Simulation summary

Compound, Space group, System, Functional, Remark, Result
Mo4CuGa, I422, on the lattice of Ta4CuGa, r2SCAN, -, "near-Fermi-level density of states (DOS, window half-width ≈ 0.2 eV) 0.615 states/eV per atom; direction-averaged ωp 2.635 eV; basal-plane Drude plasma energy ħω_p 2.452 eV; Drude plasma energy ħω_p along the c axis 2.966 eV; directionally averaged resistivity–mean free path product 23.01 10⁻¹⁶ Ω m²; in-plane ρλ product 25.01 10⁻¹⁶ Ω m²"
rhombohedral LaYS2, R3m, -, PBEsol, -, "near-Fermi-level density of states (DOS, window half-width ≈ 0.2 eV) 0.286 states/eV per atom; average electron speed at the Fermi level 4.095 10⁵ m/s; G_Hill 50.28 GPa; polycrystalline Young's modulus (Hill) 127.1 GPa; c11 139.9 GPa; c12 50.49 GPa"
SrMg2PtGa, I4mm, -, SOGGA11, -, "near-Fermi-level density of states (DOS, window half-width ≈ 0.2 eV) 0.584 states/eV per atom"
Pb5Ge3Si2, R3m, on the lattice of Sn5Ge3Si2, PBEsol, doubtful, "near-Fermi-level density of states (DOS, window half-width ≈ 0.2 eV) 0.439 states/eV per atom"
rhombohedral Li2Zn3Al, R-3m, -, r2SCAN, -, "near-Fermi-level density of states (DOS, window half-width ≈ 0.2 eV) 0.258 states/eV per atom; direction-averaged ωp 5.845 eV; basal-plane Drude plasma energy ħω_p 5.810 eV; Drude plasma energy ħω_p along the c axis 5.915 eV; directionally averaged resistivity–mean free path product 13.84 10⁻¹⁶ Ω m²; in-plane ρλ product 13.97 10⁻¹⁶ Ω m²"
P-Ti3AlC, -, (001)-plane biaxial strain: +1.2%, PBEsol, -, "near-Fermi-level density of states (DOS, window half-width ≈ 0.2 eV) 0.608 states/eV per atom; E(ε) − E(0) 4.862 meV/atom; ⟨σ∥⟩ (tension positive) 4.399 GPa"
ZrAl3-type Pd3In, -, -, WC, "doubtful: the average over energy may be far from the value at the Fermi level itself, and can even change the other way", "near-Fermi-level density of states (DOS, window half-width ≈ 0.2 eV) 0.475 states/eV per atom"
tetragonal Zr2GaSb3, P-4m2, -, SCAN, -, "near-Fermi-level density of states (DOS, window half-width ≈ 0.2 eV) 0.346 states/eV per atom"
AuZn2Al, I-4m2, -, r2SCAN+SOC, -, "near-Fermi-level density of states (DOS, window half-width ≈ 0.2 eV) 0.341 states/eV per atom; average electron speed at the Fermi level 9.871 10⁵ m/s"
tetragonal InZnGa6, P4/mmm, -, PBEsol, -, "near-Fermi-level density of states (DOS, window half-width ≈ 0.2 eV) 0.341 states/eV per atom"
orthorhombic BaCu3O4, Cmmm, "+4.5% [001] uniaxial strain, lateral dimensions fixed", PBEsol, -, "near-Fermi-level density of states (DOS, window half-width ≈ 0.2 eV) 0.332 states/eV per atom; electron spin polarization in an energy window around EF 2.13 %; largest single-site spin moment (m_max) 0.188 Bohr magnetons; uniaxial stress (tension positive) 2.721 GPa"
hexagonal LuAuGe, P63mc, uniaxial strain ε = +2% along [1-100], PBEsol, -, "near-Fermi-level density of states (DOS, window half-width ≈ 0.2 eV) 0.186 states/eV per atom; direction-averaged ωp 1.743 eV; directionally averaged resistivity–mean free path product 80.35 10⁻¹⁶ Ω m²; E(ε) − E(0) 2.589 meV/atom; uniaxial stress (tension positive) 2.162 GPa"